{"compound": "Os4B5", "space_group": "P63/mmc", "system": "ion: H, by: interstitial, directions: 1", "method": "a learned potential (on structures that it relaxed and DFT didn't)", "migration barrier for interstitial H along the easiest path, by a learned potential [eV]": 0.83}